First-principles data

When CsPuSnCl6 (C2) is calculated with r2SCAN+rVV10, the theoretical density is 3.58 g/cm³.

When C15 Fe$_{2}$Np (Fd$\bar{3}$m) is calculated with r2SCAN, the theoretical density is 12.3 g/cm³.

We ran r2SCAN on Rb2NaHoF6 (I4/m) and found that its theoretical density is 4.61 g/cm³.

We ran r2SCAN on monoclinic Al$_{4}$Ga$_{5}$Ag$_{2}$ (C2/m) and found that its theoretical density is 5.79 g/cm³.

We ran r2SCAN+U on cubic Mn$_{4}$Cu$_{3}$BaO$_{12}$ (Im$\bar{3}$) and found that its theoretical density is 6.14 g/cm³.

When tetragonal CuBiBa$_{2}$O$_{6}$ (I4/mmm) is calculated with r2SCAN, the theoretical density is 7.52 g/cm³.

We ran r2SCAN on monoclinic Bi$_{5}$LaO$_{9}$ (Cm) and found that its theoretical density is 8.62 g/cm³.

When cubic Bi$_{12}$YO$_{20}$ (I23) is calculated with r2SCAN, the theoretical density is 9.09 g/cm³.

We ran r2SCAN on tetragonal Mo$_{2}$BiAgO$_{8}$ (I$\bar{4}$m2) and found that its theoretical density is 5.74 g/cm³.

When monoclinic NiZnLa$_{2}$O$_{6}$ (C2/m) is calculated with r2SCAN+U (remark: elastically unstable), the theoretical density is 7.19 g/cm³.

We ran r2SCAN on orthorhombic YCa$_{14}$Sr (Amm2) and found that its theoretical density is 1.77 g/cm³.

When Cu2MnF8 (I-42m) is calculated with r2SCAN+U, the theoretical density is 4.85 g/cm³.

We ran r2SCAN+U on monoclinic NiZn$_{2}$TeO$_{6}$ (C2/c) (remark: elastically unstable) and found that its theoretical density is 6.32 g/cm³.

When La3Au2Zn2Ge4 (Immm) is calculated with r2SCAN, the theoretical density is 8.43 g/cm³.

We ran r2SCAN on LiSc(BH$_4$)$_4$ (Ccc2, No. 37) and found that its theoretical density is 0.89 g/cm³.

When tetragonal Pt$_{9}$NiMg$_{2}$ (P4/mmm) is calculated with r2SCAN, the theoretical density is 17.3 g/cm³.

We ran r2SCAN on orthorhombic Ru$_{2}$Ca$_{3}$SrO$_{8}$ (Iba2) and found that its theoretical density is 5.00 g/cm³.

We ran r2SCAN+U on tetragonal Cr$_{2}$ScCaO$_{8}$ (I$\bar{4}$m2) and found that its theoretical density is 3.54 g/cm³.

When Ca2MnRhO6 (P21/m) is calculated with r2SCAN+U, the theoretical density is 5.11 g/cm³.

We ran r2SCAN+U on monoclinic InMnCa$_{2}$O$_{5}$ (P2$_{1}$) and found that its theoretical density is 4.85 g/cm³.

When orthorhombic Cu$_{4}$Co$_{3}$Sc$_{2}$ (Fmmm) is calculated with r2SCAN, the theoretical density is 7.24 g/cm³.

When La2ZnTiO6 (R-3) is calculated with r2SCAN, the theoretical density is 6.59 g/cm³.

When orthorhombic Ga$_{2}$ZnSrGe (Imm2) is calculated with r2SCAN, the theoretical density is 5.87 g/cm³.

When MgIr6P4 (P-6m2) is calculated with r2SCAN, the theoretical density is 13.9 g/cm³.